First-principles data

Q: What does HSE06 give for CdZn4O5 (I-4m2)?
A: The net spin moment is 0.00 μ_B/atom.

Q: What does the study of adsorption in BEEF-vdW (on RPBE's structures) give for the (100) surface of Ni3Si2 (Cmcm)?
A: The σ_BEEF-vdW(ΔE_ads(H)) is 0.10 eV, the σ_BEEF-vdW(ΔE_ads(S)) is 0.28 eV and the spread of the difference between the H* and S* binding energies across the BEEF-vdW ensemble is 0.22 eV.